Calculated properties

PBEsol predicts that AuIn3 [Pm-3n, #223] (remark: doubtful) has an electronic DOS in a window of about ±0.2 eV centered on the Fermi energy of 0.435 states/eV per atom. LAK predicts that δ-NbN has an electronic DOS in a window of about ±0.2 eV centered on the Fermi energy of 0.459 states/eV per atom. optB88-vdW gives TaMoS4 [P-6m2] an electronic DOS in a window of about ±0.2 eV centered on the Fermi energy of 0.392 states/eV per atom. PBE predicts that AuAg2In3 [Amm2, #38] (+2% axial strain along [100] at fixed cross-section) has an electronic DOS in a window of about ±0.2 eV centered on the Fermi energy of 0.286 states/eV per atom.